Calculated properties

When AuCuSc (P4/mmm, no. 123) is calculated with DFT (r2SCAN), the volume is 17 Å³/atom.
We ran DFT (r2SCAN) on BaGe2ScZn2 (P-3m1, no. 164) and found that its volume is 22 Å³/atom.
When MgZn2Se3 (P-3m1) is calculated with DFT-PBEsol, the volume is 19 Å³/atom.
We ran HSEsol on AgAuCa6In4 (I4/mmm, no. 139) and found that its volume is 26 Å³/atom.